Computed values

## reaction Ru(chd)* + O* → Ru(cyclo[CH2CHCHCHCHCH])* + OH* on Ru(0001), chd: 1,3-cyclohexadiene
rev-vdW-DF2 results
C-H distance in the transition state (breaking bond): 1.46 Å
H-O distance in the transition state (forming bond): 1.22 Å
magnitude of the transition state's imaginary frequency (rigid slab): 1378 cm-1
net Bader charge on the adsorbate in the transition state: -0.49 e
zero-point correction to the forward barrier: -0.17 eV

## CH3CCHC(CH2)O* + O* -> CH3CCHC(CH)O* + OH* on Mo (321)
rev-vdW-DF2 results
C-H distance in the transition state (breaking bond): 1.54 Å
H-O distance in the transition state (forming bond): 1.27 Å
magnitude of the transition state's imaginary frequency (rigid slab): 1490 cm-1
net Bader charge on the adsorbate in the transition state: -2.85 e
zero-point correction to the forward barrier: -0.17 eV